r2SCAN+D4 predicts that LiZrSb [P4/nmm] has a signed spin polarisation of the current (majority +, minority −) of 0.00 %, an rms Fermi velocity of 3.63 10⁵ m/s, an a-axis plasma energy ħω_p of 2.36 eV, an unscreened plasma frequency along b of 2.36 eV, a plasma frequency ωp along c of 3.13 eV and a minimum plasma energy ħω_p over all directions of 2.36 eV. DFT (r2SCAN) gives Cu4Au3Al [P4/mmm, no. 123] a signed spin polarisation of the current (majority +, minority −) of 0.00 %, a minimum plasma energy ħω_p over all directions of 7.18 eV, a largest principal plasma frequency of 8.03 eV, a ρλ product of 8.7 10⁻¹⁶ Ω m², a resistivity–mean free path product along the most favorable axis of 8.2 10⁻¹⁶ Ω m² and a resistivity–mean free path product along the least favorable axis of 10.0 10⁻¹⁶ Ω m². DFT (r2SCAN) predicts that ZnSe [Fm-3m, no. 225] has a signed spin polarisation of the current (majority +, minority −) of 0.00 %, a minimum plasma energy ħω_p over all directions of 2.40 eV, a largest principal plasma frequency of 2.40 eV, a ρλ product of 43.2 10⁻¹⁶ Ω m², a resistivity–mean free path product along the most favorable axis of 43.2 10⁻¹⁶ Ω m² and a resistivity–mean free path product along the least favorable axis of 43.2 10⁻¹⁶ Ω m². DFT (r2SCAN) predicts that Cr3Si-type Nb3Os has a signed spin polarisation of the current (majority +, minority −) of 0.00 %, a minimum plasma energy ħω_p over all directions of 4.84 eV, a largest principal plasma frequency of 4.84 eV, a ρλ product of 10.7 10⁻¹⁶ Ω m², a resistivity–mean free path product along the most favorable axis of 10.7 10⁻¹⁶ Ω m² and a resistivity–mean free path product along the least favorable axis of 10.7 10⁻¹⁶ Ω m². r2SCAN+rVV10 gives Mg2Ni2Sn [Immm, no. 71] a signed spin polarisation of the current (majority +, minority −) of 0.00 %, an rms Fermi velocity of 6.27 10⁵ m/s, a minimum plasma energy ħω_p over all directions of 4.00 eV, a ρλ product of 12.6 10⁻¹⁶ Ω m², a resistivity–mean free path product along the most favorable axis of 8.0 10⁻¹⁶ Ω m² and a resistivity–mean free path product along the least favorable axis of 20.4 10⁻¹⁶ Ω m². DFT (r2SCAN) predicts that Zr4RhAg [P4/mmm, no. 123] has a signed spin polarisation of the current (majority +, minority −) of 0.00 %, a minimum plasma energy ħω_p over all directions of 2.59 eV, a largest principal plasma frequency of 3.97 eV, a ρλ product of 16.8 10⁻¹⁶ Ω m², a resistivity–mean free path product along the most favorable axis of 13.5 10⁻¹⁶ Ω m² and a resistivity–mean free path product along the least favorable axis of 32.6 10⁻¹⁶ Ω m². DFT (r2SCAN) predicts that ordered Hf2In2.5Al0.5 [P4/m, no. 83] has a signed spin polarisation of the current (majority +, minority −) of 0.00 %, a minimum plasma energy ħω_p over all directions of 3.08 eV, a largest principal plasma frequency of 3.97 eV, a ρλ product of 18.9 10⁻¹⁶ Ω m², a resistivity–mean free path product along the most favorable axis of 17.7 10⁻¹⁶ Ω m² and a resistivity–mean free path product along the least favorable axis of 21.8 10⁻¹⁶ Ω m². r2SCAN+rVV10 gives HgGeTe [P3m1, no. 156] a signed spin polarisation of the current (majority +, minority −) of 0.00 %, an rms Fermi velocity of 7.87 10⁵ m/s, a minimum plasma energy ħω_p over all directions of 3.39 eV, a ρλ product of 31.9 10⁻¹⁶ Ω m², a resistivity–mean free path product along the most favorable axis of 28.6 10⁻¹⁶ Ω m² and a resistivity–mean free path product along the least favorable axis of 33.8 10⁻¹⁶ Ω m². DFT (r2SCAN) gives CaAu4Ge2 [C2/m, no. 12] a signed spin polarisation of the current (majority +, minority −) of 0.00 %, a minimum plasma energy ħω_p over all directions of 3.06 eV, a largest principal plasma frequency of 4.98 eV, a ρλ product of 26.1 10⁻¹⁶ Ω m², a resistivity–mean free path product along the most favorable axis of 19.5 10⁻¹⁶ Ω m² and a resistivity–mean free path product along the least favorable axis of 42.1 10⁻¹⁶ Ω m². DFT (r2SCAN) predicts that Ti4Ni3Ga [R-3m] has a signed spin polarisation of the current (majority +, minority −) of 0.00 %, a minimum plasma energy ħω_p over all directions of 1.59 eV, a largest principal plasma frequency of 2.60 eV, a ρλ product of 17.0 10⁻¹⁶ Ω m², a resistivity–mean free path product along the most favorable axis of 13.5 10⁻¹⁶ Ω m² and a resistivity–mean free path product along the least favorable axis of 35.4 10⁻¹⁶ Ω m². r2SCAN+rVV10 predicts that Bi2InTe4 [R-3m] has a signed spin polarisation of the current (majority +, minority −) of 0.00 %, an rms Fermi velocity of 3.78 10⁵ m/s, a minimum plasma energy ħω_p over all directions of 2.48 eV, a ρλ product of 30.5 10⁻¹⁶ Ω m², a resistivity–mean free path product along the most favorable axis of 28.1 10⁻¹⁶ Ω m² and a resistivity–mean free path product along the least favorable axis of 31.9 10⁻¹⁶ Ω m². DFT (r2SCAN) gives Sc2AsSe [P6_3/mmc, no. 194] a signed spin polarisation of the current (majority +, minority −) of 0.00 %, a minimum plasma energy ħω_p over all directions of 1.91 eV, a largest principal plasma frequency of 4.19 eV, a ρλ product of 17.5 10⁻¹⁶ Ω m², a resistivity–mean free path product along the most favorable axis of 13.3 10⁻¹⁶ Ω m² and a resistivity–mean free path product along the least favorable axis of 47.9 10⁻¹⁶ Ω m². DFT (r2SCAN) gives YB6 [Pm-3m, no. 221] a signed spin polarisation of the current (majority +, minority −) of 0.00 %, a minimum plasma energy ħω_p over all directions of 5.90 eV, a largest principal plasma frequency of 5.90 eV, a ρλ product of 15.7 10⁻¹⁶ Ω m², a resistivity–mean free path product along the most favorable axis of 15.7 10⁻¹⁶ Ω m² and a resistivity–mean free path product along the least favorable axis of 15.7 10⁻¹⁶ Ω m². DFT (r2SCAN) gives Ba2Ga [C2/m, no. 12] a signed spin polarisation of the current (majority +, minority −) of 0.00 %, a minimum plasma energy ħω_p over all directions of 1.35 eV, a largest principal plasma frequency of 2.35 eV, a ρλ product of 35.3 10⁻¹⁶ Ω m², a resistivity–mean free path product along the most favorable axis of 21.8 10⁻¹⁶ Ω m² and a resistivity–mean free path product along the least favorable axis of 57.6 10⁻¹⁶ Ω m². DFT (r2SCAN) predicts that MgVB4 [P6/mmm] has a signed spin polarisation of the current (majority +, minority −) of 0.00 %, a minimum plasma energy ħω_p over all directions of 3.07 eV, a largest principal plasma frequency of 4.05 eV, a ρλ product of 21.6 10⁻¹⁶ Ω m², a resistivity–mean free path product along the most favorable axis of 18.5 10⁻¹⁶ Ω m² and a resistivity–mean free path product along the least favorable axis of 32.7 10⁻¹⁶ Ω m². r2SCAN+rVV10 gives Cs2Pd2Sn [R-3m, no. 166] a signed spin polarisation of the current (majority +, minority −) of -8 %, an rms Fermi velocity of 5.48 10⁵ m/s, a minimum plasma energy ħω_p over all directions of 1.05 eV, a ρλ product of 23.6 10⁻¹⁶ Ω m², a resistivity–mean free path product along the most favorable axis of 16.5 10⁻¹⁶ Ω m² and a resistivity–mean free path product along the least favorable axis of 166.3 10⁻¹⁶ Ω m². DFT (r2SCAN) gives Hf4CN [P-3m1, no. 164] a signed spin polarisation of the current (majority +, minority −) of 16 %, a minimum plasma energy ħω_p over all directions of 3.06 eV, a largest principal plasma frequency of 3.91 eV, a ρλ product of 13.8 10⁻¹⁶ Ω m², a resistivity–mean free path product along the most favorable axis of 11.8 10⁻¹⁶ Ω m² and a resistivity–mean free path product along the least favorable axis of 21.0 10⁻¹⁶ Ω m². DFT (r2SCAN) predicts that NaCa2N [R3m, no. 160] has a signed spin polarisation of the current (majority +, minority −) of 0.00 %, a minimum plasma energy ħω_p over all directions of 1.06 eV, a largest principal plasma frequency of 4.50 eV, a ρλ product of 24.8 10⁻¹⁶ Ω m², a resistivity–mean free path product along the most favorable axis of 17.2 10⁻¹⁶ Ω m² and a resistivity–mean free path product along the least favorable axis of 223.5 10⁻¹⁶ Ω m². DFT (r2SCAN) gives Ta2GaC MAX phase [P6_3/mmc, no. 194] a signed spin polarisation of the current (majority +, minority −) of 0.00 %, a minimum plasma energy ħω_p over all directions of 2.81 eV, a largest principal plasma frequency of 5.76 eV, a ρλ product of 13.0 10⁻¹⁶ Ω m², a resistivity–mean free path product along the most favorable axis of 9.9 10⁻¹⁶ Ω m² and a resistivity–mean free path product along the least favorable axis of 34.1 10⁻¹⁶ Ω m². DFT (r2SCAN) gives 3R-CaGe2 [R-3m] a signed spin polarisation of the current (majority +, minority −) of 0.00 %, a minimum plasma energy ħω_p over all directions of 1.62 eV, a largest principal plasma frequency of 2.30 eV, a ρλ product of 74.3 10⁻¹⁶ Ω m², a resistivity–mean free path product along the most favorable axis of 58.6 10⁻¹⁶ Ω m² and a resistivity–mean free path product along the least favorable axis of 85.9 10⁻¹⁶ Ω m². r2SCAN+rVV10 gives NiAs-type ScTe a signed spin polarisation of the current (majority +, minority −) of 0.00 %, an rms Fermi velocity of 3.83 10⁵ m/s, a minimum plasma energy ħω_p over all directions of 2.76 eV, a ρλ product of 19.1 10⁻¹⁶ Ω m², a resistivity–mean free path product along the most favorable axis of 12.4 10⁻¹⁶ Ω m² and a resistivity–mean free path product along the least favorable axis of 26.2 10⁻¹⁶ Ω m². r2SCAN+rVV10 predicts that La2TeBr2 [R-3m, no. 166] has a signed spin polarisation of the current (majority +, minority −) of 0.00 %, an rms Fermi velocity of 5.22 10⁵ m/s, a minimum plasma energy ħω_p over all directions of 0.18 eV, a ρλ product of 30.8 10⁻¹⁶ Ω m², a resistivity–mean free path product along the most favorable axis of 20.7 10⁻¹⁶ Ω m² and an a-axis plasma energy ħω_p of 3.70 eV. r2SCAN+rVV10 predicts that NaHf3S6 [C2/m, no. 12] has a signed spin polarisation of the current (majority +, minority −) of 0.00 %, an rms Fermi velocity of 4.62 10⁵ m/s, a minimum plasma energy ħω_p over all directions of 0.87 eV, a ρλ product of 31.2 10⁻¹⁶ Ω m², a resistivity–mean free path product along the most favorable axis of 21.6 10⁻¹⁶ Ω m² and a resistivity–mean free path product along the least favorable axis of 262.7 10⁻¹⁶ Ω m². DFT (r2SCAN) gives Zr2SnC MAX phase a signed spin polarisation of the current (majority +, minority −) of 0.00 %, a minimum plasma energy ħω_p over all directions of 3.72 eV, a largest principal plasma frequency of 5.41 eV, a ρλ product of 14.7 10⁻¹⁶ Ω m², a resistivity–mean free path product along the most favorable axis of 12.5 10⁻¹⁶ Ω m² and a resistivity–mean free path product along the least favorable axis of 23.0 10⁻¹⁶ Ω m².